Simulation summary

| formula | symmetry | case | method | remark | result |
|---|---|---|---|---|---|
| clinopyroxene ZnSiO3 | C2/c, no. 15 | P(Si) defect, growth conditions giving the lowest defect formation energy | r2SCAN with HSE06 band edges | - | energy of defect formation with the Fermi level at the gap centre -0.53 eV |
| ordered MgSe0.2S0.8 | I4/mmm, no. 139 | Fe(Mg) defect, Wyckoff site 2a, x = 0, y = 0, z = 0 | r2SCAN with HSE06 band edges | - | double donor level (2+/+) above Ev 0.20 eV; double donor level (2+/+) below Ec 3.32 eV; donor level (+/0) above Ev 1.23 eV; donor level (+/0) below Ec 2.28 eV; acceptor level (0/−) above Ev 3.04 eV; acceptor level (0/−) below Ec 0.47 eV |
| MgWRu2 | Fm-3m, no. 225 | (111) surface plane, half a layer of Mg termination above Ru | r²SCAN | - | scalar surface stress ½ Tr f (positive if tensile) 4.3 N/m |
| Y2O3 | - | interstitial carbon diffusion, bixbyite, doubly negative | CCSD(T) embedded in RPA+ | this method missed its lab check | barrier height for migration in the [0 1 0] direction 1.49 eV |
| BaMnS2 | Cmcm, no. 63 | - | r2SCAN+rVV10 | - | magnetic moment 0.00 μB/atom |
| GeSb2Te4 | R3m | Ga on Ge's site | r2SCAN+rVV10 with HSE06 band edges | - | acceptor level (0/−) above Ev 0.00 eV; acceptor level (0/−) below Ec 0.40 eV |
| half-Heusler YNiBi | - | (100) surface plane, half a layer of Ni termination above YBi | r²SCAN | - | Ni surface-atom displacement along the outward normal, referenced to the slab center -0.49 Å |
| CsNaTiO3 | Cmcm, no. 63 | V(Na) defect, growth conditions giving the lowest defect formation energy | r2SCAN with HSE06 band edges | further charges may be stable | energy of defect formation with the Fermi level at the gap centre 0.21 eV |
| paraelectric SrBi2Ta2O9 | I4/mmm, no. 139 | V(O)⁰ defect, Wyck. 4d, frac. coords [0, 0.5, 0.25], O-rich regime | r²SCAN | - | formation energy 4.31 eV |
| EuMgSi | Pnma, no. 62 | V(Mg)⁰ defect, under magnesium-rich conditions | r²SCAN | - | formation energy 1.39 eV |
| C14 YMg2 | - | (10-10) surface plane, Y2Mg termination above 2 Mg | r²SCAN | - | Y surface-atom displacement along the outward normal, referenced to the slab center -0.21 Å; Mg surface-atom displacement along the outward normal, referenced to the slab center 0.10 Å |
| SrSc2S4 | Pnma, no. 62 | Cl(S) defect, Wyckoff 4c, x = 0.38, y = 0.25, z = 0.53 | HSE | - | donor level (+/0) above Ev 2.30 eV; donor level (+/0) below Ec 0.03 eV |
| ordered In0.875Al0.125P | F-43m, no. 216 | O(P) defect, 16e (0.88, 0.88, 0.88), under optimal growth conditions for forming this defect | r2SCAN+rVV10 with HSE06 band edges | - | charge-state +1 formation energy (EF at the VB maximum) 2.23 eV; charge-state 0 formation energy (EF at the VB maximum) 3.43 eV; charge-state -1 formation energy (EF at the VB maximum) 4.94 eV |
| Cd3SeS2 | Fdd2, no. 43 | N(Se) defect | r2SCAN+rVV10 with HSE06 band edges | further charges may be stable | acceptor level (0/−) above Ev 0.46 eV; acceptor level (0/−) below Ec 1.43 eV |
| Pd5CdP | P4/mmm, no. 123 | (101) surface plane, Pd termination above Pd and Pd and, on the other side, Pd termination above Pd and CdP | r²SCAN | - | mean E_surf 1.46 J/m^2; mean tensile surface stress τ (in-plane average) 1.5 N/m |
| triclinic BiNiO3 | - | (-112) surface plane, 2 O termination above 2 O and O | r2SCAN+U | - | surface energy per unit area 0.94 J/m^2 |